DFT results

| formula | space group | method | result |
|---|---|---|---|
| (100)-oriented orthorhombic antiperovskite Sr3SiO surface | - | DFT-r2SCAN | E_vac − E_VBM 1.85 eV |
| Ti3TlN | Pm-3m | DFT-r2SCAN | density 8.07 g/cm³; E_hull (compound itself excluded from the hull) 37 meV atom⁻¹; crystal binding energy relative to isolated atoms 5.05 eV atom⁻¹; density of states at the Fermi energy 0.43 per eV per atom |